Task: estimate the DFT-HSE06 result for Cs2SnCl5I (space group I4mm).
Answer: lowest zone-center optical phonon frequency (negative if imaginary) 20.91 cm-1

Q: What does PET-OMat-S+D3(BJ) (machine-learned potential) give for LuGaTe3 (lutetium gallium telluride) (space group Cmc21)?
A: The cell volume per atom is 32.0 Å³ per atom.

Task: estimate the MACE-MPA-0 (machine-learned potential) result for HfPtSi (space group P-62m).
Answer: bulk modulus 191 GPa

Q: What does DD-r²SCANH+SOC give for TlLiZn3O4 (thallium lithium zinc oxide) (space group Cm) (cell parameters taken from TlLiCd3O4) (remark: doubtful: a control may not isolate what it is meant to, or may not be quite as described)?
A: The calculated band gap is 3.73 eV.

Q: What does LC-ωPBE give for NaCuAl2Se4 (sodium copper aluminum selenide) (space group I-4)?
A: The second-order elastic constant C33 is 67.71 GPa, the second-order elastic constant C44 is 25.78 GPa, the VRH Poisson's ratio is 0.354, the polycrystalline longitudinal sound velocity is 4.506 km/s, the transverse elastic wave velocity in the polycrystal is 2.143 km/s and the Debye temperature (elastic) is 250.9 K.

Task: estimate the MACE-MPA-0 (machine-learned potential) result for Al4SnO8 (aluminum tin oxide) (space group C2/m).
Answer: bulk modulus 161 GPa

Task: estimate the DFT-PBEsol result for LaSeO3Cl (space group P21/m) (remark: doubtful: two programs disagree under PBEsol).
Answer: average electron effective mass 2.51 m0

Task: estimate the DFT-r2SCAN result for caesium arsenide (space group Fm-3m) (remark: without LO-TO splitting).
Answer: highest phonon wavenumber at q = 0 (without LO–TO splitting) 80 cm-1

Task: estimate the DFT-r2SCAN result for MgZnPb2As4 (magnesium zinc lead arsenide) (space group I-4) (under uniaxial strain of +1.2% in the [100] direction).
Answer: c-axis lattice parameter 12.20 Å, ρ 5.956 g cm⁻³, average nearest-neighbor distance ⟨dNN⟩ 2.556 Å, minimum distance from Mg to its nearest neighbors 2.612 Å, maximum first-shell bond length around magnesium 2.613 Å and average transverse strain -0.433 %

Q: What does SevenNet-l3i5 (machine-learned potential) give for Ag3SO4F (space group P-43m) (under uniaxial strain of -3% in the [110] direction)?
A: The E_strain is 0.733 meV atom⁻¹ and the uniaxial stress (tension positive) is -0.572 GPa.

Task: estimate the rVV10 result for 1T-VSe2 (space group P-3m1) (+1.5% shear strain between [1-100] and [11-20]) (remark: without LO-TO splitting).
Answer: highest phonon wavenumber at q = 0 (without LO–TO splitting) 308 cm-1

Task: estimate the DFT-PBEsol result for HgSc2SeTe3 (space group P1).
Answer: Hill shear modulus 6.64 GPa, VRH-averaged elastic modulus E 17.96 GPa, VRH Poisson's ratio 0.353, polycrystalline longitudinal sound velocity 2.333 km/s and transverse elastic wave velocity in the polycrystal 1.111 km/s

Q: What does CHGNet 0.3.0 (machine-learned potential) give for ordered Mg0.75Zn0.25Se (space group Amm2) (-1% (010) biaxial strain)?
A: The cell volume per atom is 27.1 Å³ per atom.

Q: What does HSE03+SOC give for Ta2NbSi (space group Ama2)?
A: The cell volume per atom is 16.6 Å³ per atom.

Task: estimate the DFT-HSE06 result for Ba2SrS3 (barium strontium sulfide) (space group Immm).
Answer: lowest zone-center optical phonon frequency (negative if imaginary) 77.05 cm-1

Q: What does EV93 give for tetragonal tungsten(VI) oxide (space group P4/ncc) (under uniaxial strain of +1.5% in the [110] direction)?
A: The calculated direct gap Eg,dir is 1.130 eV.
In experiments on unstrained WO3 (P21/c), the smallest direct gap is 3.5 eV (direct optical gap, photoelectrochemical).